First-principles data

Within PBEsol ΔSCF on r2SCAN+rVV10 geometries, a Mo atom (in F5Mo; bonded to 5 F, and to Ru of the surface) of the adsorbed product of the step MoF6 → MoF5* + F* on bare Ru(0001) (coverage 0.99 per nm²) (remark: not checked against measurements; the product may have lower forms; less sure for a transition metal in a compound) is found to have an E$_{B}$(Mo 3d5/2) + Φ(adsorbate-free surface) − E$_{B}$(Mo 3d5/2 of Mo bonded to 6 F in gas-phase MoF$_{6}$) of -7.87 eV.